crystal & space group & system & method & remark & result \\
\hline
Y2Hf2O5Se2 & I4/mmm & Hf on Y's site & r²SCAN with HSE06 band edges & further charges may be stable & transition level ε(1+/0) measured down from the CBM 0.55 eV \\
gallium orthovanadate & No. 12 & molybdenum substitutional on vanadium & r²SCAN with HSE06 band edges & further charges may be stable & transition level ε(1+/0) measured down from the CBM 0.71 eV \\
ordered Mg$_{0.5}$Cd$_{0.5}$O & No. 160 & nickel substitutional on magnesium & r²SCAN with HSE06 band edges & further charges may be stable & transition level ε(1+/0) measured down from the CBM 0.78 eV \\
Zn2Si2SbAs3 & C2 & P on Si's site & DD-RSH-CAM & - & transition level ε(0/1−) measured down from the CBM 0.08 eV \\